{"formula": "Ba2Cu2TeSF2", "sg": "P4mm", "xc": "r2SCAN with spin–orbit coupling", "intrinsic carrier concentration at 900 K [cm^-3]": 1.1e+16}